Task: estimate the DD-PBE0 on HSE06 geometries result for the Zr$_{\mathrm{Al}}$-Vac$_{\mathrm{N}}$ associate in 2H-aluminum nitride (charge -1, spin 1/2, about Cs symmetry, nucleus: Al with 4 N at 1.87 to 1.90 Å, 3.32 Å from the atom with the most spin, mean of 2 alike) (remark: the isotropic part lacks core polarization).
Answer: ²⁷Al isotropic hyperfine coupling constant 8.03 MHz and ²⁷Al anisotropic hyperfine constant b (A∥ = a + 2b) 0.75 MHz

Task: estimate the PBEsol on HSE06 geometries result for the C$_{\mathrm{Al}}$-Hf$_{\mathrm{Al}}$ associate in alpha-aluminum oxide (R-3c) (charge +1, spin 1/2, about C3 symmetry, nucleus: Al with 6 O at 1.82 to 2.14 Å, 3.19 Å from the atom with the most spin, mean of 3 alike) (remark: this charge is never the stable one; the isotropic part lacks core polarization).
Answer: ²⁷Al isotropic hyperfine coupling constant 17.1 MHz and ²⁷Al anisotropic hyperfine constant b (A∥ = a + 2b) 1.50 MHz